compound & case & method & remark & result \\
\hline
adsorbed SiClI on Co/Si-terminated CoSi$_2$(110) & - & rev-vdW-DF2 & this method missed its lab check & formation energy (against HCl(g), SiH4(g), HI(g) and H2(g)) -2.62 eV \\
SiHCl$_2$/Mo$_3$Si(110) (Si termination, N(CH$_3$)$_2$ precoverage 3.7 nm⁻²) & surface cell area 1.35 nm² & rev-vdW-DF2 & this method missed its lab check on clean surfaces; the search may have missed a lower arrangement of the layer & formation energy (against HCl(g), SiH4(g) and H2(g)) -2.54 eV; change in adsorption energy from the clean surface (positive if weaker) 0.32 eV \\
H interstitial near the o-Hf$_{0.5}$Zr$_{0.5}$O$_2$(100)/a-Al$_2$O$_3$ interface & 5.4 Å into the amorphous Al2O3 from interface 2, bonded to 1 O at charge +1, bonded to 2 Al at charge -1, Fermi level at the VBM of orthorhombic Hf0.5Zr0.5O2, against H2 molecules & r2SCAN meta-GGA & one site in one model; not checked against measurements & formation energy (charge +1) -2.13 eV; formation energy (charge 0) 2.51 eV \\
amorphous In$_2$O$_3$ containing an O_i defect & site where the defect resides as a peroxide in charge state 0, first O coordinated by In (2.16, 2.22 Å), second O by In (2.11, 2.33, 2.53 Å), Fermi level at the conduction band minimum, relative to ½O$_2$ & r2SCAN meta-GGA & a learned potential made the glass; not checked against measurements, and a related check on crystals missed; one site in one model & formation energy (charge -2) -0.48 eV \\
interstitial H near the Al$_2$O$_3$/Si(001) interface & 0.5 Å into the amorphous Al2O3 from interface 1, the upper (001) face of Si against Al2O3, bonded to 1 O at charge +1, bonded to 1 Al at charge -1, Fermi level at the VBM of Si, against H2 molecules & HSE06 hybrid DFT & one site in one model; its rebonding leaves an atom further out short of a bond; not checked against measurements & formation energy (charge 0) 0.74 eV \\
O vacancy near the interface of HfO$_2$/SiO$_2$ on the (001) surface of Si & 0.4 Å into the amorphous SiO2 from interface 3, the second interface of SiO2 with HfO2, at a site bonded to 2 Hf + 1 Si, Fermi level at the VBM of Si, against O2 molecules & r2SCAN meta-GGA & one site in one model; not converged with the cell's size; not checked against measurements & formation energy (charge +2) 6.64 eV \\
interstitial H near the interface of nitrided SiO2 on Si(110) & 9.4 Å deep on the Si side of interface 1, 2 Si bonds for q = +1, 1 Si bonds for q = -1, E$_F$ = E$_{VBM}$(Si), μ from H$_2$ molecules & r2SCAN meta-GGA & one site in one model; its depth differs with its charge; not checked against measurements & formation energy (charge -1) 2.17 eV \\
near-interface W_In in an a-HfO$_2$/a-In$_3$GaZn$_2$O$_8$ stack & 0.7 Å into the amorphous In3GaZn2O8 from interface 2, at a site bonded to 6 O, Fermi level at the VBM of amorphous In3GaZn2O8, against bcc W and tetragonal In & HISS & one site in one model; includes a wider rearrangement of the stack; not converged with the cell's size; a hybrid's energy for a metal is a doubtful reference; not checked against measurements & formation energy (charge +3) -10.38 eV \\
O vacancy near the interface of amorphous HfO$_2$ on single-layer WSe$_2$ & in a-HfO$_2$, 6.3 Å from interface 1, site bonded to 3 Hf, E$_F$ at the monolayer WSe$_2$ VBM, referenced to molecular O$_2$ & r2SCAN+rVV10 & one site in one model; not checked against measurements & formation energy (charge +1) 4.92 eV; formation energy (charge 0) 6.80 eV \\
Cl_i defect in amorphous In-Ga-Zn oxide, cation ratio In:Ga:Zn = 1:1:4 & at a site where it rests at charge -1 as a chloride ion, with Cl bonded to Zn at 2.45 Å, Zn at 2.49 Å, Zn at 2.65 Å, Zn at 2.76 Å, Fermi level at the conduction band minimum, against ½Cl2 & HSE06 (relaxed in HSE06) & a learned potential made the glass; not checked against measurements; one site in one model; includes a lasting rearrangement of the glass & formation energy (charge -1) -0.93 eV \\
vacancy on the Ga site near the interface of Al$_2$O$_3$ and As-terminated In$_{0.5}$Ga$_{0.5}$As (001) & 8.4 Å into the In0.5Ga0.5As from interface 2, the lower As-terminated (001) face of In0.5Ga0.5As against Al2O3, at a site bonded to 4 As, Fermi level at the VBM of In0.5Ga0.5As, against α-Ga & r2SCAN meta-GGA & one site in one model; not checked against measurements & formation energy (charge -1) 3.63 eV; formation energy (charge -2) 3.65 eV; formation energy (charge -3) 4.04 eV \\
near-interface Si vacancy in SiO$_2$/Si$_{0.75}$Ge$_{0.25}$(110) with the Si$_{0.75}$Ge$_{0.25}$ strained to match Si & in Si$_{0.75}$Ge$_{0.25}$, 2.6 Å off interface 2, site with 2 Ge and 2 Si bonds, E$_F$ − E$_{VBM}$(Si$_{0.75}$Ge$_{0.25}$) = 0, Si as reservoir & HSE06 hybrid DFT & one site in one model; not checked against measurements & formation energy (charge -1) 4.01 eV; formation energy (charge -2) 4.87 eV \\
interstitial O near the interface of amorphous Al2O3 on amorphous In3GaZn2O8 & 7.3 Å into the amorphous In3GaZn2O8 from interface 2, bonded to 1 In + 1 O + 1 Zn at charge +2, bonded to 2 In + 2 Zn at charge -2, Fermi level at the VBM of amorphous In3GaZn2O8, against O2 molecules & HISS & one site in one model; not converged with the cell's size; not checked against measurements & formation energy (charge +2) -2.52 eV \\
oxygen at an interstitial site near the junction of monoclinic-phase HfO$_2$(001) and amorphous SiO$_2$ & 0.1 Å into the amorphous SiO2 from interface 2, bonded to 2 Si at charge 0, bonded to 2 Si at charge -2, Fermi level at the VBM of monoclinic HfO2, against O2 molecules & r2SCAN meta-GGA & one site in one model; includes a wider rearrangement of the stack; the defect moves or rebonds away from this site; its depth differs with its charge; not checked against measurements & formation energy (charge -2) 2.30 eV \\
Rh(CH2CHCHCH2)Cp adsorbed on Rh(211) precovered with 7.9 O per nm² & 1.78 nm² cell & r2SCAN+rVV10//rev-vdW-DF2 & the same calculation in rev-vdW-DF2 missed its lab check on clean surfaces; the slab's lower magnetic state isn't used & formation energy (against Rh(CH2CHCHCH2)Cp(g)) -2.33 eV; change in adsorption energy from the clean surface (positive if weaker) 2.05 eV \\
CH2OH adsorbed on Mo(321) precovered with 10.8 F per nm² & 1.11 nm² cell & optB88-vdW//rev-vdW-DF2 & the same calculation in rev-vdW-DF2 missed its lab check on clean surfaces & formation energy (against CH4(g), H2O(g) and H2(g)) 1.35 eV; change in adsorption energy from the clean surface (positive if weaker) 1.06 eV \\
interstitial O near the HfO$_2$/Si(001) interface & 7.8 Å into the Si from interface 2, the lower (001) face of Si against HfO2, bonded to 2 Si at charge 0, Fermi level at the VBM of Si, against O2 molecules & r2SCAN meta-GGA & one site in one model; not converged with the cell's size; not checked against measurements & formation energy (charge 0) -2.94 eV \\
SiH3SiHSiH3 adsorbed on Ru/Si-terminated CsCl-type RuSi(110) precovered with 7.2 Cl per nm² & 0.97 nm² cell & RPBE//rev-vdW-DF2 & the same calculation in rev-vdW-DF2 missed its lab check on clean surfaces; the surface itself rearranges; the layer rearranges into a higher form than its reference, and a lower one may exist; an adsorbate has partly split; an adsorbed state may be short-lived & formation energy (against SiH4(g) and H2(g)) -0.05 eV \\
O_i defect in amorphous In-Ga-Zn oxide, cation ratio In:Ga:Zn = 2:1:1 & where, in charge state 0, a peroxide bond joins an O lying 2.01 Å from Ga and 2.18 Å from In to an O lying 2.20, 2.21 and 2.60 Å from three In atoms, E$_F$ at the conduction band bottom, referenced to half the energy of O$_2$ & HSE06 hybrid DFT & a learned potential made the glass; not checked against measurements, and a related check on crystals missed; one site in one model; includes a lasting rearrangement of the glass & formation energy (charge -2) -0.70 eV \\
O vacancy near the interface of amorphous Al$_2$O$_3$ on single-layer WSe$_2$ & in a-Al$_2$O$_3$, 5.8 Å from interface 1, site bonded to 4 Al, E$_F$ at the monolayer WSe$_2$ VBM, referenced to molecular O$_2$ & HISS & one site in one model; not checked against measurements & formation energy (charge +1) 5.37 eV; formation energy (charge 0) 6.87 eV \\
OH(ads) on (Al,Rh)-terminated RhAl(110) with Al(CH$_3$)(ads) already present at 6.9 nm⁻² & surface cell area 1.01 nm² & optB88-vdW//rev-vdW-DF2 & the same calculation in rev-vdW-DF2 missed its lab check on clean surfaces; the surface itself rearranges; the layer rearranges into a higher form than its reference, and a lower one may exist; an adsorbed state may be short-lived & formation energy (against H2O(g) and H2(g)) -0.21 eV; change in adsorption energy from the clean surface (positive if weaker) 0.55 eV \\
V_N near the SiO$_2$/GaN(1$\bar{1}$00) interface & 1.7 Å into the GaN from interface 1, at a site bonded to 4 Ga, Fermi level at the VBM of GaN, against N2 molecules & HSE06 hybrid DFT & one site in one model; not checked against measurements & formation energy (charge 0) 3.56 eV; formation energy (charge -2) 10.81 eV; formation energy (charge -3) 15.32 eV \\
near-interfacial V_Ge center in a GeO$_2$-on-Ge(001) stack & 3.5 Å past interface 1 into germanium, position bonded to 4 Ge, electron chemical potential at the Ge VBM, atomic chemical potential from Ge & HISS & one site in one model; a nearby site is lower; a lower state of another sort isn't counted; not converged with the cell's size; not checked against measurements & formation energy (charge 0) 3.96 eV; formation energy (charge -1) 3.94 eV \\
interstitial Cl in amorphous In-Ga oxide (In:Ga = 1:5) & mean over 3 sites with 1 In + 1 Ga around the defect's anion, Fermi level at the conduction band minimum, against ½Cl2 & HSE06 hybrid DFT & a learned potential made the glass; not checked against measurements & formation energy (charge -1) -0.71 eV \\